Computed values

Within PBE+D3(BJ), MgCdS2 (P3m1, #156) (+3% uniaxial strain along [0001]) is found to have an atomic volume of 23.9 Å^3/atom.

NaTiSe2 (R-3m, #166) was studied in SevenNet-l3i5 (machine-learned potential), where its atomic volume equals 21.6 Å^3/atom.